DFT results

fcc Ca [Fm-3m], +2% biaxial strain in the (111) plane
functional: DFT (PBEsol)
remark: doubtful
resistivity from phonons at 300 K (along c): 9.300 μΩ cm
electron-phonon coupling constant λ: 0.138
experiment: unstrained Ca (fcc, Fm-3m): resistivity = 3.43 μΩ cm (273 K)

ZrHfN2 [P-6m2]
functional: DFT (PBEsol)
remark: doubtful
resistivity from phonons at 300 K (along c): 7.715 μΩ cm

Be [P6₃/mmc, No. 194], uniaxial strain ∥ [0001]: +2.4%
functional: r2SCAN meta-GGA
resistivity from phonons at 300 K (along c): 4.697 μΩ cm
electrons' mean free path at 300 K: 66.89 nm
experiment: unstrained Be (P63/mmc): resistivity = 4.31 μΩ cm (single crystal, along c, 293 K, 99.99 wt% pure)

HfTaC2 [P4/mmm], 1 + 1 superlattice
functional: DFT (PBEsol)
resistivity from phonons at 300 K (along c): 12.77 μΩ cm
electron-phonon coupling constant λ: 0.552
electrons' mean free path at 300 K: 6.969 nm

Ag1 Cu2 Rh1 [P3m1, No. 156]
functional: DFT (PBEsol)
remark: doubtful
resistivity from phonons at 300 K (along c): 12.07 μΩ cm

CaAl2Ga2 [P-3m1]
functional: DFT (PBEsol)
remark: doubtful
resistivity from phonons at 300 K (along c): 40.94 μΩ cm